At the AM05 level, O substituting for N in Ca2BeN2 [I4/mmm] (1 in 10) (remark: doubtful: it includes the strain energy of another functional's geometry) shows a ΔE$_{sub}$ of -2.57 eV.
At the MS-PBEl level, the point defect Na$_{Zr}$ in Zr$_2$InN [P6$_3$/mmc] (1-in-16 replacement) (remark: doubtful: it includes the strain energy of another functional's geometry) shows a ΔE$_{sub}$ of 2.18 eV.
At the MS1 level, the point defect Au$_{Pd}$ in BaPd$_2$Cu$_3$ [P6/mmm] (1-in-12 replacement) (remark: doubtful: it includes the strain energy of another functional's geometry) shows a ΔE$_{sub}$ of -0.22 eV.
According to r²SCAN, the point defect Pb$_{Al}$ in RuFeAl$_2$ [Fm-3m] (1-in-16 replacement) (remark: doubtful: two programs disagree under PBEsol) has a ΔE$_{sub}$ of 2.47 eV.
At the PET-MAD-S 1.6 (machine-learned potential) level, the point defect Y$_{La}$ (11-fold site) in La$_5$Ni$_5$Cu$_2$ [C2/m] (1-in-15 replacement) shows a ΔE$_{sub}$ of -0.21 eV.
At the r²SCAN level, Ag substituting for Pd (13-fold site) in Pd6Sn2Te [P-62m] (1 in 18) shows a ΔE$_{sub}$ of 0.87 eV.
At the HSE level, the point defect Mn$_{Ni}$ in Ti$_4$NiCu [P4/mmm] (1-in-4 replacement) (remark: doubtful: it includes the strain energy of another functional's geometry) shows a ΔE$_{sub}$ of 1.80 eV.
According to MACE-MPA-0 (machine-learned potential), the point defect Sn$_{P}$ (site 2 of 2) in Al$_2$NP [P3m1] (1-in-8 replacement) has a ΔE$_{sub}$ of 2.68 eV.
According to GGA-PBEsol, the point defect K$_{Ba}$ (site 2 of 2) in BaSb [P-62m] (1-in-18 replacement) has a ΔE$_{sub}$ of 1.73 eV.
According to GGA-PBEsol, the point defect Pt$_{Co}$ in A15 V$_3$Co (1-in-8 replacement) has a ΔE$_{sub}$ of -0.82 eV.
At the r²SCAN level, the point defect Sb$_{Ga}$ in Ti$_2$GaN [P6$_3$/mmc] (1-in-8 replacement) shows a ΔE$_{sub}$ of 0.63 eV.
According to r²SCAN, the point defect Ru$_{Si}$ in chalcopyrite zinc silicon arsenide [I-42d] (1-in-8 replacement) has a ΔE$_{sub}$ of 1.33 eV.